## atomic H adsorbed on Ru(0001) precovered with 1.3 C6H6 per nm², 1.59 nm² cell
r2SCAN+rVV10//rev-vdW-DF2 results
remark: the same calculation in rev-vdW-DF2 missed its lab check on clean surfaces
formation energy w.r.t. H2 gas: -0.74 eV

## the reaction CH3Br* → CH3* + Br* on Si-terminated TaSi2(10-12)
rev-vdW-DF2 results
remark: not checked against measurements
reaction energy for separately adsorbed reactants and products: -1.78 eV

## InGaZnO4 (P2/m), F on O's site next to N on O's site, with its cations ordered, in its lowest form at each charge
HSE06 results
remark: not checked against measurements
minimum principal component of the elastic dipole tensor for q = 0 (positive = expansive): 1.9 eV
middle principal value of the elastic dipole tensor Pij at q = 0 (positive = expands the crystal): 3.2 eV
highest principal component of the elastic dipole tensor, P_max (charge state 0, positive for expansion of the host): 5.5 eV

## amorphous In-Ga-Zn oxide (In:Ga:Zn = 5:1:3), O atom (bonded to 3 In and 1 Zn; 2.80 Å from the defect) at interstitial H (charge +1; as a hydroxyl; nearest metals In at 2.5 Å, In at 2.6 Å, In at 2.7 Å, In at 2.7 Å and In at 3.0 Å)
LAK on r2SCAN geometries results
remark: such values missed their lab check; a learned potential made the glass
C_Q(¹⁷O): 3.56 MHz